- Ca3GaN3 [Cmcm]: r2SCAN shifted to the HSE06 gap refractive index at 589 nm (along a) 3.27, refractive index at 589 nm (along b) 2.77, refractive index at 589 nm (along c) 2.41
- HoB<sub>12</sub>H<sub>12</sub> [No. 15]: r2SCAN shifted to the HSE06 gap refractive index at 589 nm (at 7° from c) 1.68, refractive index at 589 nm (nearly perpendicular to the bc plane) 1.86, refractive index at 589 nm (along b) 1.98
- GdSiO3(OH) [P21/c]: r2SCAN shifted to the HSE06 gap refractive index at 589 nm (nearly perpendicular to the bc plane) 1.70, refractive index at 589 nm (at 8° from c) 1.73, refractive index at 589 nm (along b) 1.75
- C<sub>34</sub>H<sub>31</sub>NO<sub>2</sub> [No. 1]: r2SCAN+rVV10 shifted to the HSE06 gap refractive index at 589 nm (at 36° from b) 1.76, refractive index at 589 nm (at 42° from c) 1.82, refractive index at 589 nm (at 35° from a) 1.92